Computed values

1. ordered Mg0.5Zn0.5Se (No. 115), Pd replacing Mg (Pd_Mg), chemically ordered alloy: r2SCAN+rVV10 shortest Pd–Se bond length, q = 0 2.53 Å, Δr(Pd) from the lattice site, q = 0 0.05 Å, shortest Pd–Se bond length, q = -1 2.52 Å, Δr(Pd) from the lattice site, q = -1 0.06 Å, shortest Pd–Se bond length, q = -2 2.44 Å, Δr(Pd) from the lattice site, q = -2 0.61 Å